Computed values

formula, symmetry, system, method, remark, result
ordered K₀.₂₅Rb₀.₇₅SrAs, I4mm, -, r²SCAN, -, orientationally averaged effective hole mass (harmonic average) 0.893 m₀; highest zone-center phonon frequency of the computed cell 168.5 1/cm
intermetallic V₄Rh₄ZnIn₃, I4mm, -, PET-MAD-S 1.6 (machine-learned potential), -, highest zone-center phonon frequency of the computed cell 326.6 1/cm
Co₆In₂CN, Fm3̄m, -, MACE-MPA-0 (machine-learned potential), -, isotropic aggregate VS 3.159 km s⁻¹; elastic Debye temperature θD 468.6 K
delafossite AgAlO2, R-3m, -1.5% biaxial strain in the (10-10) plane, GGA-PBEsol, -, total energy per atom referenced to zero strain 7.337 meV/atom; direction-averaged in-plane stress σip (positive for tension) -6.999 GPa
Ta₃P₅ (tantalum phosphide), Cmcm, -, r²SCAN, -, density of states within about 0.4 eV of the Fermi energy 0.504 states/eV per atom
indium(I) bromide (InBr), Fm3̄m, -, optB88-vdW, without LO-TO splitting, maximum zone-center phonon frequency (no LO-TO splitting) 64 1/cm
PtRh, R-3m, -, LDA, -, density of states within about 0.2 eV of the Fermi energy 1.643 states/eV per atom; ⟨vF⟩ 4.465 10⁵ m/s
Al₂TaC₃ (aluminum tantalum carbide), P3̄m1, "(101̄0)-plane biaxial strain: +2%, cell clamped out of plane", MACE-MPA-0 (machine-learned potential), -, total energy per atom referenced to zero strain 12.03 meV/atom; direction-averaged in-plane stress σip (positive for tension) 8.932 GPa